Calculated properties

With LAK on r²SCAN geometries, we obtain for P-doped InGaZnO₄ (R3m, 11.1% of Zn sites substituted, 1.4×10²¹ cm⁻³) (ordered uncharged dopants of point symmetry m, crystal with separate gallium and zinc layers, r2SCAN-optimized lattice of the undoped material, spin-orbit effects ignored) (remark: not checked against measurements; the host is distorted throughout the cell; another form is close in energy, and other methods may prefer it; the valence band edge is ill-defined) a doping-induced shift of the lowest sublevel of the split valence band edge of -0.259 eV, a spectral weight of the lowest VBM-derived level of 16 %, a doping-induced shift of the second-lowest sublevel of the split valence band edge of 0.034 eV, a share of the valence-band-edge spectral weight in the second-lowest split level of 21 %, a doping-induced shift of the third-lowest split valence band edge level of 0.216 eV and a third-lowest split VB-edge level spectral weight of 15 %.

Calculations on the P63mc phase of AlN incorporating 1.3×10²¹ Te atoms per cm³ in place of 2.78% of its N atoms (neutral-dopant supercell, cell held at the pristine r2SCAN lattice, mirror-only site symmetry, spin-orbit coupling omitted) with TASK on r²SCAN geometries (remark: not checked against measurements; the valence band edge is ill-defined) yield a ΔE_VBM (doped − undoped, lowest sublevel, minority spin) of -0.253 eV, a spectral weight of the lowest sublevel of the split VB edge for minority spin of 61 %, a dopant-induced shift ΔE of the second-lowest sublevel of the minority-spin valence-band edge of 0.522 eV and a spectral weight of the second-lowest minority-spin level derived from the valence-band edge of 33 %.